When perovskite CaRhO3 (Pnma) is calculated with PBEsol+DMFT at 600 K, the share of the density of states projected onto magnetic ions at the poorer gap edge in dynamical mean-field theory (0 if there is no gap or a wide band sets it) is 0.0 %.
When Fe$_{2}$NaO$_{3}$ (P2$_{1}$) is calculated with r²SCAN+U (remark: the magnetic order is undecided), the largest atomic magnetic moment is 3.90 μ_B, the magnetization is 0.18 T and the E(lowest non-FM order) − E(FM) is -50.2 meV per magnetic atom.